DFT results

HfBeSi (space group P63/mmc) was studied in r2SCAN meta-GGA, where its ΔE_f equals -0.68 eV/atom.

Ba2CdSbO6 (space group Fm-3m) was studied in r2SCAN meta-GGA, where its ΔE_f equals -2.10 eV/atom.

CuMg4Rh (space group P6_222) was studied in revTPSS, where its ΔE_f equals -0.20 eV/atom.

Within r2SCAN meta-GGA, K4SnO4 (potassium orthostannate) (space group P-1) is found to have a ΔE_f of -1.68 eV/atom.

Within r2SCAN meta-GGA, GaGeNb6 (space group Pm-3) is found to have a ΔE_f of -0.28 eV/atom.

CrF10Kr2 (space group R-3m) was studied in r²SCANh, where its ΔE_f equals -1.08 eV/atom.

Within r²SCAN+rVV10, CoGaTe3 (space group P-3m1) is found to have a ΔE_f of -0.22 eV/atom.

Within r2SCAN meta-GGA, GaN4O2PSi2 (space group P1) is found to have a ΔE_f of -1.43 eV/atom.

Within HSE06 hybrid DFT, LaB3O6 (lanthanum metaborate) (space group P2_1) is found to have a ΔE_f of -2.88 eV/atom.

Within r2SCAN meta-GGA, Al6Ca3LiO12 (space group R3m) is found to have a ΔE_f of -3.12 eV/atom.

Within optB86b-vdW, Ba8CuPt3 (space group R-3m) is found to have a ΔE_f of -0.50 eV/atom.

BaBi (space group P-62m) was studied in r²SCAN+rVV10, where its ΔE_f equals -1.09 eV/atom.

CrMgS4Sc (space group Imma) was studied in r2SCAN meta-GGA, where its ΔE_f equals -1.63 eV/atom.

Within r²SCAN+rVV10, PbPtO2 (space group Pccm) is found to have a ΔE_f of -0.87 eV/atom.

Cd2KLaS2Te2 (space group R-3m) was studied in r²SCAN+rVV10, where its ΔE_f equals -1.33 eV/atom.

MgO12Sn6 (space group R-3) was studied in r2SCAN meta-GGA, where its ΔE_f equals -1.74 eV/atom.

Cs4K2O7Ti2 (space group P2_1/c) was studied in r2SCAN meta-GGA, where its ΔE_f equals -2.40 eV/atom.

Within r2SCAN meta-GGA, HfMgOs4Sc4 (space group P4/m) is found to have a ΔE_f of -0.44 eV/atom.

BaCO3 (barium carbonate) (space group R3m) was studied in HSE06 hybrid DFT, where its ΔE_f equals -2.35 eV/atom. In experiments on BaCO3 (witherite, Pnma), the formation enthalpy is -1213 kJ/mol.

CaGeO3 (calcium metagermanate) (space group I4_1/a) was studied in HSE06 hybrid DFT, where its ΔE_f equals -2.39 eV/atom. Measurements on CaGeO3 (triclinic, P-1) find a formation enthalpy of -1285.3 kJ/mol (298 K).

Within r²SCAN+rVV10, ordered GeTe0.75S0.25 (space group R-3m) is found to have a ΔE_f of -0.10 eV/atom.

Sc2S3 (discandium trisulfide) (space group Fddd) was studied in r²SCAN+rVV10, where its ΔE_f equals -2.21 eV/atom. Measurements on it find a formation enthalpy of -1171.5 kJ/mol (298 K).

Within HSE06 hybrid DFT, Ag2IrRhS4 (space group P-3m1) is found to have a ΔE_f of -0.52 eV/atom.

FeTcV2 (space group Fm-3m) was studied in r2SCAN meta-GGA, where its ΔE_f equals -0.22 eV/atom.